Calculated properties

crystal; symmetry; system; theory; remark; result
HfNiSi₂; Pmn2₁; -; DFT-PBEsol; -; mean atomic volume 13.8 Å³/atom
Ir₂Pd; I4/mmm; -; DFT-PBEsol; -; "unit cell dimension a 2.720 Å; length of lattice vector c 11.55 Å; density 19.06 g/cm^3; nearest-neighbor distance averaged over all atoms 2.667 Å; distance from palladium to the closest atom in its first coordination shell 2.720 Å; longest center-to-vertex distance in the Pd coordination polyhedron 2.764 Å"
WTaS₃Te; -; atomically thin sheet; WC; -; average DOS within approximately ±0.2 eV of the Fermi level 0.423 states/eV per atom
Zr₅TiN₆; P3̄m1; -; r²SCAN+SOC; -; computed energy band gap 0.00 eV
CoNiF₄; Cmmm; -; optB88-vdW; -; computed energy band gap 0.00 eV
Ni2InBi; P4mm; -; DFT-r2SCAN; -; E_form 0.17 eV per atom
GeSi₂S₆; C222; -; DFT-PBE; -; E_form -0.30 eV per atom
CsNbO3; Amm2; -; PBE0@PBE; -; computed smallest direct gap 6.793 eV
LuTlPI; R3m; (0001) plane strained biaxially by -3.6%; PET-OMat-S+D3(BJ) (machine-learned potential); -; mean atomic volume 28.6 Å³/atom
TaVC₂; P6̄m2; -; PET-OMAD-S (machine-learned potential); -; lowest optical phonon frequency at Γ (imaginary shown as negative) 180.7 cm⁻¹
BaPbN₂C₂S₂Cl₂; Pm; -; DFT (LDA); doubtful; hole conductivity effective mass (directional harmonic mean) 0.925 mₑ
Ga₂Te₃; R3̄m; -; DFT (LDA); -; average DOS within approximately ±0.2 eV of the Fermi level 0.357 states/eV per atom